First-principles data

Compound, Space group, System, Theory, Remark, Isotropic hyperfine parameter a for ¹¹B [MHz], Dipolar hyperfine coupling T of ¹¹B (A∥ = a_iso + 2T) [MHz]
h-BN, P63/mmc, "Al on B's site next to C on B's site, at the measured lattice, charge 0, spin 1/2, about C1 symmetry, nucleus: B with 3 N at 1.45 Å, 2.48 Å from the atom with the most spin", r²SCAN on HSE06 geometries, in a test radical the isotropic part was over 25% off the all-electron value, 3.58, 1.61